Computed values

Crystal, System, Theory, Remark, "O 1s BE (vs. E_vac of the adsorbate-free surface, one-point calibration to experiment) [eV]", Oxygen 1s core-electron binding energy shift (ΔCEBE) from the same level in the substrate [eV]
α-cristobalite SiO2(101) slab with single (Q3) silanols at a coverage of 4.9 nm⁻², "surface O atom (bonded to 2 Si, and to Mg of the adsorbate; 1.7 Å below the adsorbate-free surface's top heavy atom) beside the adsorbed product of the step Mg-O-H* + HfCl4 → Mg-O-HfCl3* + HCl (earlier: MgCp2 binds at O-H and loses Cp as CpH, then H2O replaces the grafted group's Cp with OH, releasing CpH), surface concentration Γ = 0.61 nm⁻²", HSE06 ΔSCF on r2SCAN+rVV10 geometries, "its lab check passed, but had no case like this; the product may have lower forms", 538.73, 0.78